crystal & system & functional & remark & Mo-N distance in the transition state (breaking bond) [Å] & magnitude of the transition state's imaginary frequency (rigid slab) [cm-1] & net Bader charge on the adsorbate in the transition state [e] & zero-point correction to the forward barrier [eV] \\
\hline
reaction Mo(N(CH3)2)4* → Mo(N(CH3)2)3* + N(CH3)2* on Mo(110) precovered with 3.4 N(CH3)2 per nm² & in-plane cell area 1.75 nm² & rev-vdW-DF2 & - & 2.87 & 140 & -1.04 & -0.02 \\
the reaction MoNCl3* → MoCl3* + N* on Mo/N-terminated β-Mo2N(001) & - & rev-vdW-DF2 & a lower path, on which other bonds change too, may exist; a much lower path may exist & 2.75 & 66 & -1.84 & -0.05 \\